First-principles data

Within r2SCAN+rVV10, an SnS-type monolayer of GeS (at +2% strain along the zigzag axis with the other axis held, relaxed from a polar start) (remark: not checked against measurements) is found to have an a_armchair of 4.596 Å, a lattice period along the zigzag axis of 3.606 Å, a thickness measured from the bottom atomic plane to the top atomic plane of 2.59 Å, an off-centre shift of the cations in the armchair direction of 0.697 Å, an in-plane electric polarisation (P_2D) of 528 pC/m and a cation effective charge over the full polar displacement of 3.9 e.
Within r2SCAN+rVV10, a single layer of SnS-type SnSe (at +4% strain along the armchair axis with the other axis held, relaxed from a polar start) (remark: not checked against measurements) is found to have an a_armchair of 4.661 Å, a lattice period along the zigzag axis of 4.176 Å, a thickness measured from the bottom atomic plane to the top atomic plane of 2.90 Å, an off-centre shift of the cations in the armchair direction of 0.472 Å, an in-plane electric polarisation (P_2D) of 355 pC/m and a cation effective charge over the full polar displacement of 4.6 e.
the SnS monolayer (SnS structure type) (at +4% strain along the armchair axis with the other axis held, relaxed from a polar start) was studied in r²SCAN (remark: not checked against measurements), where its a_armchair equals 4.664 Å, its lattice period along the zigzag axis equals 3.946 Å, its thickness measured from the bottom atomic plane to the top atomic plane equals 2.91 Å, its off-centre shift of the cations in the armchair direction equals 0.609 Å, its in-plane electric polarisation (P_2D) equals 419 pC/m and its cation effective charge over the full polar displacement equals 4.0 e.
an SnS-type monolayer of SnTe (at -2% biaxial strain, relaxed from a polar start) was studied in r2SCAN+rVV10 (remark: not checked against measurements), where its a_armchair equals 4.513 Å, its lattice period along the zigzag axis equals 4.411 Å, its thickness measured from the bottom atomic plane to the top atomic plane equals 3.12 Å, its off-centre shift of the cations in the armchair direction equals 0.111 Å, its in-plane electric polarisation (P_2D) equals 137 pC/m and its cation effective charge over the full polar displacement equals 7.7 e.